[PBEsol on HSE06 geometries] monoclinic ZrO2 in P21/c, F on O's site next to N on O's site, charge +1, spin 1/2, on the O site with 3 Zr at a mean 2.09 Å and the O site with 3 Zr at a mean 2.09 Å, about C1 symmetry, nucleus: Zr with 5 O at 2.05 to 2.22 Å, 1 N at 2.13 Å and 1 F at 2.35 Å, 2.13 Å from the atom with the most spin (remark: this charge is never the stable one): net spin on the atom (in its Voronoi cell) = -0.004 electrons
[r²SCAN on HSE06 geometries] monoclinic HfO2 in P21/c, Sr on Hf's site next to Ta on Hf's site, charge -2, spin 1/2, about C1 symmetry, nucleus: Hf with 7 O at 2.07 to 2.26 Å, 3.41 Å from the atom with the most spin: net spin on the atom (in its Voronoi cell) = 0.013 electrons
[r²SCAN on HSE06 geometries] HfZrO4 in Pc, C on O's site next to C on O's site, polar orthorhombic phase, Hf and Zr in alternate (001) planes, charge -1, spin 1/2, on the O site with 2 Hf and 2 Zr at a mean 2.19 Å and the O site with 2 Hf and 2 Zr at a mean 2.19 Å, about C1 symmetry, nucleus: Hf with 6 O at 2.05 to 2.26 Å and 1 C at 2.33 Å, 3.57 Å from the atom with the most spin (remark: this charge is never the stable one): net spin on the atom (in its Voronoi cell) = 0.052 electrons
[r²SCAN on HSE06 geometries] diamond (C), Al at a substitutional site next to Al at a substitutional site, charge +1, spin 1/2, about Cs symmetry, nucleus: C with 4 C at 1.50 to 1.56 Å, 1.5 Å from the atom with the most spin: net spin on the atom (in its Voronoi cell) = 0.003 electrons